Calculated properties

Formula	Case	Functional	Remark	Result
F/Si(100)-(2×1) with F-Si-Si-F dimers	etch step (*Si)2(*SiF)SiF + CF3(g) → (*Si)(*SiF)SiF(CF3) + *Si• (CF3• breaking the Si-Si back bond), 1.18 nm² slab model	RPBE//r2SCAN+rVV10	not checked against measurements	adsorption energy ΔE_ads of the unreacted species (more negative = more strongly bound) 0.24 eV; product energy relative to the separated reactants 0.06 eV
a-SiO2 with F at an areal density of 4.1 × 10¹⁴ cm⁻²	etch step (*O)3SiF + COF2(g) → (*O)2SiF2 + *OCOF (COF2 breaking the Si-O back bond), 1.45 nm² slab cell, reaction at the Si with starting bonds of 1.56 Å to F and 1.61, 1.62 and 1.64 Å to O, of which the 1.64 Å one is cleaved	rev-vdW-DF2//r2SCAN+rVV10	not checked against measurements; one patch of a glass that a learned potential made; one site of one small amorphous model; the surface is metastable, as it has a lower form	adsorption energy ΔE_ads of the unreacted species (more negative = more strongly bound) -0.30 eV; product energy relative to the separated reactants -1.58 eV
H/Ge(110) at a coverage of one H on every top-layer Ge atom	etch step (*Ge)(*GeH)2Ge(CH3) + H2O(g) → (*Ge)(*GeH)Ge(CH3)(OH) + *GeH2 (H2O breaking the Ge-Ge chain bond), 1.36 nm² slab model	rev-vdW-DF2//r2SCAN+rVV10	not checked against measurements	adsorption energy ΔE_ads of the unreacted species (more negative = more strongly bound) -0.18 eV; product energy relative to the separated reactants 1.45 eV; reaction energy from separated reactants to product at the most favorable site found 1.28 eV
β-Si3N4(0001) surface with 6.0 NH2 groups and 6.0 NH groups per nm²	etch step (*N)2Si(OH)2 + HF(g) → (*N)SiF(OH)2 + *NH (HF breaking the Si-N back bond; once the site has reacted with 1 H2O; the site also has a dative bond to *NH2), 1.50 nm² slab model	HSE06-D3(BJ)//r2SCAN+rVV10 with a CCSD(T) cluster correction	not checked against measurements	adsorption energy ΔE_ads of the unreacted species (more negative = more strongly bound) -0.72 eV